Within r²SCAN, the metal atom (of those within 4 Å) whose 1s level changes most at interstitial H (charge +1) in amorphous In-Ga-O with In:Ga = 1:5 (remark: such values missed their lab check; a learned potential made the glass; some sites include a lasting rearrangement of the glass) is found to have a magnitude of the ⁷¹Ga quadrupole coupling constant C_Q, averaged over 24 sites where the metal is Ga of 18.9 MHz, a ⁷¹Ga nuclear quadrupole coupling constant C_Q (smallest absolute value, 24 sites with Ga in that position) of 3.4 MHz, a largest absolute ⁷¹Ga NQCC (C_Q) across 24 sites where that atom is Ga of 30.9 MHz, a 1σ site-to-site scatter of the unsigned ⁷¹Ga quadrupole coupling C_Q (e²qQ/h) for 24 sites where the atom in question is Ga of 6.7 MHz, a mean magnitude of the ⁷¹Ga quadrupole coupling constant C_Q over the 16 sites bonded to 4 O of 18.8 MHz and a mean magnitude of the ⁷¹Ga quadrupole coupling constant C_Q over the 6 sites bonded to 5 O of 16.8 MHz.

A metal with a share of the trapped electrons at an O vacancy (charge 0) in amorphous oxide with a metal composition of In:Ga:Zn = 2:1:2 was studied in r²SCAN (remark: such values missed their lab check; a learned potential made the glass; some sites may ionize in a larger cell; some sites include a lasting rearrangement of the glass), where its largest absolute ⁷¹Ga NQCC (C_Q) across 16 sites where that atom is Ga equals 34.6 MHz, its 1σ site-to-site scatter of the unsigned ⁷¹Ga quadrupole coupling C_Q (e²qQ/h) for 16 sites where the atom in question is Ga equals 6.0 MHz and its mean magnitude of the ⁷¹Ga quadrupole coupling constant C_Q over the 13 sites bonded to 3 O equals 17.7 MHz.